DFT results

We ran HSE06 on r2SCAN geometries on an O atom (bonded to 1 In and 3 Zn; 3.20 Å from the defect) at an O vacancy with one H 3.4 Å away (charge -1; as H on metal; the missing O was bonded to 3 In and 1 Zn; the metals nearest to the vacant site are Zn at 1.6 Å, In at 1.9 Å, In at 1.9 Å, In at 2.8 Å and In at 3.4 Å) in In-Zn-O in the amorphous phase (In:Zn at. ratio 1:1) (remark: such values missed their lab check; a learned potential made the glass; it may ionize in a larger cell; metals trap two of the electrons, and in HSE06 such forms are almost never as stable as charge +1) and found that its quadrupole coupling C_Q of ¹⁷O is 2.80 MHz.

We ran LAK on r2SCAN geometries on an O atom (bonded to 2 In and 2 Ga at 1.85 to 2.21 Å) in In-Ga-O in the amorphous phase (In:Ga at. ratio 1:2) (no defects, quench #5) (remark: such values missed their lab check; a learned potential made the glass) and found that its quadrupole coupling C_Q of ¹⁷O is -1.87 MHz.